DFT results

crystal & symmetry & theory & ε$_2$^inter(0.5 eV) & ε$_2$^inter(0.75 eV) & ε$_2$^inter(1 eV) & ε$_2$^inter(1.25 eV) & ε$_2$^inter(1.5 eV) & ε$_2$^inter(2 eV) \\
\hline
CaIrGaAl & C2/m, No. 12 & DFT (r2SCAN) & 56 & 32 & 26 & 23 & 20 & 10 \\
YPd$_4$GaAl$_2$ & R-3m, No. 166 & DFT (r2SCAN) & 100 & 64 & 34 & 26 & 15 & 9.0 \\